{"formula": "an O vacancy with 2 N in place of 2 O beside it near the interface of Al2O3 on Al0.25Ga0.75N(0001)", "case": "0.8 Å into the amorphous Al2O3 from interface 1, the Ga face, (0001), of Al0.25Ga0.75N against Al2O3", "xc": "r²SCAN", "remark": "one site in one model; one charge is only metastable; the same calculation in HSE06 missed its lab check", "0/-1 CTL relative to the Al0.25Ga0.75N VBM [eV]": 2.93, "0/-2 CTL relative to the Al0.25Ga0.75N VBM [eV]": 2.92, "-1/-2 CTL relative to the Al0.25Ga0.75N VBM [eV]": 2.91}
{"formula": "an O vacancy near the interface of SiO2 on the polar faces of Al0.25Ga0.75N", "case": "5.8 Å into the amorphous SiO2 from interface 2, the N face, (000-1), of Al0.25Ga0.75N against SiO2, at a site bonded to 2 Si", "xc": "HISS", "remark": "one site in one model; a nearby site is lower; a lower state of another sort isn't counted; not converged with the cell's size; the same calculation in HSE06 missed its lab check", "+2/0 CTL relative to the Al0.25Ga0.75N VBM [eV]": 1.72}
{"formula": "Si substituted for the threefold-coordinated Al of a dangling bond backed by three N, near the interface of Si3N4 with the polar faces of Al0.25Ga0.75N", "case": "Al0.25Ga0.75N side of interface 1 with Si3N4 (Al0.25Ga0.75N(0001), metal polarity), distance 0.7 Å", "xc": "HSE06", "remark": "one site in one model; one charge is only metastable; the carrier is trapped on other atoms nearby; this method missed its lab check", "0/-1 CTL relative to the Al0.25Ga0.75N VBM [eV]": 4.39, "-1/-2 CTL relative to the Al0.25Ga0.75N VBM [eV]": 4.53}